DFT results

compound & space group & case & method & remark & result \\
\hline
amorphous 3:1:1 indium-gallium-zinc oxide & - & Ga atom (bonded to 5 O; 3.18 Å from the defect) at an O vacancy holding one H (charge +1; as H on metal; the missing O was bonded to 3 In and 1 Zn; nearest metals In at 2.1 Å, In at 2.2 Å, Zn at 2.2 Å, In at 2.4 Å and Ga at 2.9 Å) & DFT (r2SCAN) & not checked against measurements; a learned potential made the glass; without the cell's charged background, about 0.2 eV higher per unit of positive charge; with the core hole its sign may differ & initial-state Ga 1s binding-energy shift (relative to its element's mean in the defect-free film) 0.13 eV; initial-state Ga 1s binding-energy shift (relative to the same atom without the defect) -0.02 eV \\
H$_2$ adsorbed on Cl-terminated Si(111), with one Cl on each top Si atom & - & non-dissociative adsorption, θ = 0.87 nm⁻² & r2SCAN+rVV10 & not checked against measurements & adsorption energy (negative if bound) -0.03 eV \\
luzonite Ga$_3$AlAs$_4$ & - & Au substituting for Ga (Au$_{Ga}$), ordered alloy, elemental reference states for all atomic chemical potentials & r2SCAN with HSE06 band edges & not checked against measurements & formation energy with Fermi level in mid gap 2.24 eV; most stable charge with Fermi level in mid gap -1 e \\
HCN* → CH* + N* on Al-precovered Al/Co-terminated CoAl(110) (14.3 Al/nm²) & - & lateral cell area: 0.91 nm² & RPBE//rev-vdW-DF2 & not checked against measurements; the surface itself rearranges & reaction energy (each species adsorbed separately) -1.38 eV \\
unpassivated 4H-SiC(11$\bar{2}$0) & - & etch step CHF3(g) → CF2 (on 1 C and 1 Si) + F (on 1 Si) + H (on 1 C) (CHF3 breaking its C-F bond), A = 1.07 nm² per surface cell & transition-state theory on r2SCAN+rVV10 & not checked against measurements; other bonds change too & log10 of the rate of crossing the barrier in s⁻¹ (from the gas at 1 Torr, per free site, 600 °C) 4.1; log10 of the rate constant of crossing the barrier in s⁻¹ (from the adsorbed state, 25 °C) 11.4; log10 of the rate constant of crossing the barrier in s⁻¹ (from the adsorbed state, 250 °C) 11.9; log10 of the rate constant of crossing the barrier in s⁻¹ (from the adsorbed state, 600 °C) 12.2 \\
a-InGaZnO$_4$ & - & Ga atom (bonded to 4 O; 3.23 Å from the defect) at interstitial H (charge +1; as a hydroxyl; nearest metals Ga at 2.5 Å, Ga at 2.5 Å, In at 2.8 Å, In at 2.8 Å and Ga at 3.2 Å) & HSE06 on r2SCAN geometries & such values missed their lab check; a learned potential made the glass; includes a lasting rearrangement of the glass & quadrupole coupling C_Q of ⁷¹Ga -33.4 MHz \\
bixbyite In$_2$O$_3$ & Ia$\bar{3}$, no. 206 & vanadium substituting for In, charge +1, spin 1/2, on the In site with 6 O at a mean 2.19 Å, about C2 symmetry, nucleus: O with 1 V at 1.88 Å and 3 In at 2.26 to 2.38 Å, 1.88 Å from the atom with the most spin, mean of 2 alike & hybrid DFT (HSE06) & - & principal ¹⁷O hyperfine value (smallest in size) 0.39 MHz; principal ¹⁷O hyperfine value (middle in size) 7.47 MHz; principal ¹⁷O hyperfine value (largest in size) 7.75 MHz; core-polarization part of the isotropic ¹⁷O hyperfine coupling -4.73 MHz \\
bare Ir(100) following chlorine adsorption, 0.9 × 10¹⁴ cm⁻² Cl added & - & reaction HCl(g) → Cl(surface) + 1/2 H2(g), A = 1.18 nm² per surface cell & r2SCAN+rVV10 & this method missed its lab check & mean reaction energy (from zero up to this coverage) -1.39 eV \\
substitutional Al on Si sites at the (101) twin boundary of C54-TiSi$_2$ & - & boundary solute density of one atom per 0.80 nm², a, b and c assigned from shortest to longest axis & RPBE & not checked against measurements & segregation energy from a substitutional site in bulk TiSi2 (negative if bound) (most stable site) -0.24 eV \\
ZrO$_2$:(Ba,Nb) in the polar Pca2₁ phase, on 6.25% and 12.5% of cation sites respectively & - & 0 GPa, Zr$_{26}$Nb$_4$Ba$_2$O$_{64}$ quasirandom supercell, single configuration & DFT (LDA) & not checked against measurements & mean optical permittivity 5.73 \\
Ru(0001)-(1×1)-H with H in all fcc hollows & - & N atom (in a molecule with no bond to the surface; bonded to 2 C and Si) of intact adsorbed SiMe3(NEt2), θ = 0.99 nm⁻² & RPBE ΔSCF on r2SCAN+rVV10 geometries & not checked against measurements; at best metastable, as a reacted form is lower; the hole is probably overscreened in this small cell & core-level N 1s binding-energy shift (relative to N bonded to 2 C and Si in gaseous SiMe3(NEt2), after adding the adsorbate-free surface's work function) -0.81 eV \\
regular Si-O bonding site near the all-amorphous interface of La$_2$O$_3$ on SiO$_2$ & - & 2.7 Å into the amorphous SiO2 from interface 1, total charge 0, reaction: Si-O + HCl → Si-Cl + H-O & r2SCAN+rVV10 + transition-state theory with a kT/h prefactor & one path at one site in one model; not checked against measurements & log10 of the zero-point-corrected forward rate per second (at 125 °C) -23.5; log10 of the zero-point-corrected forward rate per second (at 400 °C) -8.4; log10 of the zero-point-corrected reverse rate per second (at 125 °C) -28.5; log10 of the zero-point-corrected reverse rate per second (at 400 °C) -11.4 \\
hydrogen interstitial (H_i) in amorphous In-Ti oxide with In:Ti = 5:1 & - & - & HISS & a learned potential made the glass; not checked against measurements; leaves out levels buried in the valence band; some of its traps are shallow in r2SCAN, and may ionise in a larger cell & standard deviation over sites of the filled Kohn-Sham defect level (charge -1, as a hydroxyl beside two trapped electrons) 0.45 eV \\
amorphous 4:1:1 indium-gallium-zinc oxide & - & In atom (bonded to 5 O and 1 H; to 6 O without the defect; 2.19 Å from the defect) at an O vacancy holding one H (charge +1; as H on metal; the missing O was bonded to 3 In; nearest metals In at 2.1 Å, In at 2.3 Å, In at 2.5 Å, In at 3.1 Å and In at 3.2 Å) & LAK on r2SCAN geometries & such values missed their lab check, which had only other elements; a learned potential made the glass & quadrupole coupling C_Q of ¹¹⁵In -388 MHz \\
β-Si3N4(0001) with 6.0 NH2 and 6.0 NH per nm² & - & C atom (in a molecule with no bond to the surface; bonded to 2 H, C and Si) of intact adsorbed (3-aminopropyl)triethoxysilane, coverage 0.67 per nm² & r2SCAN ΔSCF on r2SCAN+rVV10 geometries & its lab check passed, but had no case like this & core-level C 1s binding energy (from the vacuum level of the adsorbate-free surface, calibrated to one measured line) 288.78 eV \\
polar orthorhombic (Pca21) HfO2 with Sc on 6.25% of the cation sites and compensating vacancies on 1.56% of the O sites & - & (001) film at +3% biaxial strain, one quasi-random Hf30Sc2O63 cell, uniform polarization reversal with oxygen crossing the cation planes, through Pbcm & DFT (LDA) & the same calculation in r2SCAN+rVV10 missed its lab check; real films switch at far lower fields & intrinsic coercive field from the path's steepest slope (forward) 16.8 MV/cm; intrinsic coercive field from the path's steepest slope (backward) 16.5 MV/cm \\
a Si dangling bond (backed by three O) near the interface of SiO2 on Si(110) & - & 4.3 Å into the amorphous SiO2 from interface 2, total charge 0, reaction: Si-H + H2O → Si-OH + H2 & DFT (r2SCAN) & one path at one site in one model; may include a change elsewhere in the stack; the reactants have a lower arrangement; not checked against measurements & forward barrier 0.88 eV; reaction energy (final less initial state) -1.26 eV \\
SiH adsorbate on Si-terminated Mo$_3$Si(110) bearing 17.7 F atoms nm⁻² & - & lateral cell area: 1.35 nm² & r2SCAN+rVV10//rev-vdW-DF2 & the same calculation in rev-vdW-DF2 missed its lab check on clean surfaces; the surface itself rearranges; the layer rearranges into a higher form than its reference, and a lower one may exist; an adsorbed state may be short-lived & formation energy (against SiH4(g) and H2(g)) 2.25 eV; change in adsorption energy from the clean surface (positive if weaker) 2.95 eV \\
amorphous 10:1:1 indium-gallium-zinc oxide & - & In atom (with a share of the trapped electrons; neighbours O at 2.17, 2.19, 2.20 and 2.39 Å; nearest metal In at 2.97 Å; 1.95 Å from the defect) at an O vacancy with one H 3.6 Å away (charge -1; as H on metal; the missing O was bonded to 3 In and 1 Zn; the metals nearest to the vacant site are In at 1.7 Å, In at 2.0 Å, In at 2.3 Å, In at 3.5 Å and In at 3.9 Å) & HSE06 ΔSCF on r2SCAN geometries & not checked against measurements; a learned potential made the glass; it may ionize in a larger cell; metals trap two of the electrons, and in HSE06 such forms are almost never as stable as charge +1; without the cell's charged background, about 0.2 eV higher per unit of positive charge & core-level In 3d binding-energy shift (relative to its element's mean in the defect-free film) -0.76 eV \\
antipolar orthorhombic (Pbca) Hf0.5Zr0.5O2 with N on 3.12% of the anion sites and F on 3.12% of the anion sites & - & 0 GPa, Hf$_{16}$Zr$_{16}$O$_{60}$N$_2$F$_2$ quasirandom supercell, single configuration & HSE06 on r2SCAN+rVV10 geometries & not checked against measurements & theoretical band gap (counting any defect levels) 5.1 eV \\
Si2N2O & Cmc21 & N on O's site next to N on O's site, charge -1, spin 1/2, about Cs symmetry, nucleus: O with 2 Si at 1.62 Å, 5.19 Å from the atom with the most spin, mean of 2 alike & hybrid DFT (HSE06) & this charge is never the stable one & principal ¹⁷O hyperfine value (smallest in size) -2.02 MHz; principal ¹⁷O hyperfine value (middle in size) -2.07 MHz; principal ¹⁷O hyperfine value (largest in size) -3.24 MHz; core-polarization part of the isotropic ¹⁷O hyperfine coupling 0.23 MHz \\
gas-phase dissociation CoCp(CO)(py)⁺ → CoCp(py)⁺ + CO & - & py: pyridine & ωB97M-V//ωB97X-D3(BJ) & not checked against measurements & dissociation energy at 0 K 0.95 eV \\
a-Ga-Zn-O (cation ratio Ga:Zn = 5:1) & - & O atom (of a hydroxyl; neighbours Ga at 2.01 Å (which has 5 O), Ga at 2.11 Å (5 O), Zn at 2.19 Å (4 O); H at 0.967 Å; 0.97 Å from the defect) at interstitial H (charge -1; as a hydroxyl; nearest metals Ga at 2.5 Å, Zn at 2.6 Å, Ga at 2.7 Å, Zn at 2.8 Å and Ga at 3.0 Å) & DFT (r2SCAN) & such values missed their lab check; a learned potential made the glass; metals trap two of the electrons & quadrupole coupling C_Q of ¹⁷O -6.37 MHz; field-gradient asymmetry η 0.29 \\
H transfer to the surface (SiH$_3$Cl* → SiH$_2$Cl* + H*) on the Si-terminated TaSi$_2$(10$\bar{1}$2) slab with a preadsorbed Br layer of 7.9 atoms nm⁻² & - & lateral cell area: 1.53 nm² & harmonic transition-state theory on RPBE//rev-vdW-DF2 & the surface itself rearranges; an adsorbed state may be short-lived; the layer has a lower arrangement that the search missed; may include a further rebuilding of the surface; the reactant is unbound in this method, so this means little & log10 of the forward rate constant in s⁻¹ (200 °C) -8.9; log10 of the forward rate constant in s⁻¹ (300 °C) -5.6; log10 of the forward rate constant in s⁻¹ (400 °C) -3.2 \\
(111) facet of MgO, hydroxylated to 13.1 bridging OH per nm² & - & N atom (bonded to 2 C and Hf) of intact adsorbed Hf(NMe2)4, θ = 1.09 nm⁻² & PBEsol ΔSCF on r2SCAN+rVV10 geometries & not checked against measurements & core-level N 1s binding-energy shift (relative to N bonded to 2 C and Hf in gaseous Hf(NMe2)4) -2.51 eV \\
V_O–F complex near the a-Al$_2$O$_3$/a-SiO$_2$ interface & - & at a depth of 1.2 Å in amorphous Al$_2$O$_3$ from interface 2 & hybrid DFT (HSE06) & one site in one model; a lower structure may be missing; not checked against measurements & binding energy (positive if bound) relative to interstitial F 4.7 Å into the amorphous SiO2 (Fermi level at the VBM of amorphous Al2O3) 2.97 eV; binding energy (positive if bound) relative to interstitial F 4.7 Å into the amorphous SiO2 (Fermi level at mid-gap of amorphous Al2O3) 2.97 eV \\
amorphous 2:1:2 indium-gallium-zinc oxide & - & O atom (neighbours Ga at 1.97 Å (which has 5 O), In at 2.13 Å (7 O), In at 2.17 Å (5 O), Zn at 2.40 Å (5 O)), defect-free, melt-quenched sample 5, broadened by 1 eV, energy scale aligned to the experimental peak of ZnO & r2SCAN with half a core hole & such values missed their lab check; a learned potential made the glass & onset of the O K-edge absorption (where the cross-section reaches 0.25 Mb) 531.36 eV; centroid of the O K-edge absorption (over 528 to 548 eV) 538.60 eV; peak energy of the O K-edge absorption (1st of 2 peaks) 532.9 eV; peak energy of the O K-edge absorption (2nd of 2 peaks) 539.9 eV \\
aqueous [Zn(C5H7O2)2(H2O)2] & - & octahedral, singlet, ligand bound by 4 carbonyl O; ligand, in any protonation state: acetylacetonate & ωB97M-V/SMD//B3LYP-D4 with no outer waters & - & intrinsic atomic orbital charge on Zn 1.55 e; mean intrinsic atomic orbital charge per acetylacetonate ligand -0.82 e; mean intrinsic atomic orbital charge per water ligand 0.05 e; intrinsic atomic orbital charge on the most positive H 0.426 e \\
a-In-Ga-O (cation ratio In:Ga = 1:2) & - & Ga atom (bonded to 4 O at 1.83 to 1.90 Å), pristine structure from quench run 5 & LAK on r2SCAN geometries & such values missed their lab check; a learned potential made the glass & quadrupole coupling C_Q of ⁷¹Ga 9.9 MHz \\
bare anatase TiO2(101) & - & C atom (bonded to H and 2 C; one of 5 alike) of intact adsorbed aniline, coverage 0.86 per nm² & PBEsol ΔSCF on r2SCAN+rVV10 geometries & not checked against measurements & core-level C 1s binding-energy shift (relative to C bonded to H and 2 C in gaseous aniline, a mean over 5 such atoms) 0.05 eV \\
interstitial oxygen near the interface between amorphous HfO$_2$ and the underlying amorphous Al$_2$O$_3$ & - & 1.9 Å into the amorphous Al2O3 from interface 1, bonded to 1 Al + 2 Hf at charge +2, bonded to 2 Al + 1 Hf at charge -2, Fermi level at the VBM of amorphous HfO2, against O2 molecules & hybrid DFT (HSE06) & one site in one model; the defect moves or rebonds away from this site; not converged with the cell's size; its depth differs with its charge; not checked against measurements & formation energy (charge +2) -1.19 eV; formation energy (charge -2) 5.35 eV \\
low-quartz SiO$_2$(0001) with 9.7 geminal silanol groups per square nanometre & - & one impact of a neutral 25 eV Ar atom, incident along the normal, aimed at a point 0.1 Å from the highest Si atom, on a line that passes 1.36 Å from O at the top and 1.42 Å from O 0.2 Å below the top, slab at 0 K & r2SCAN molecular dynamics & not checked against measurements; a longer run might end differently; one trajectory, not a mean & number of the slab's bonds left broken 0.00 \\